DFT results

Sr2HfFeO6 [Fm-3m] was studied in GGA-PBEsol, where its bulk modulus equals 188 GPa.